DFT results

Crystal & Space group & System & Method & Remark & Result \\
\hline
tetragonal Cr$_3$Cu$_2$La$_2$O$_{10}$ & I4/mmm & - & PBE+U & - & formation enthalpy -2.2 eV/atom \\
trigonal Al$_3$As$_2$P & P3m1 & +1.2% (0001) biaxial strain & r2SCAN & - & strain energy 3.471 meV atom⁻¹; half-trace of the in-plane stress tensor (compression negative) 2.101 GPa \\
tetragonal ordered Sc$_{0.6}$Ga$_{0.4}$N & I4/mmm & - & PET-OMAD-S (machine-learned potential) & - & formation enthalpy -1.3 eV/atom \\
HfZrTa2Si4 & Pmmm & - & r2SCAN & doubtful: it includes the strain energy of another functional's geometry & formation enthalpy -0.3 eV/atom \\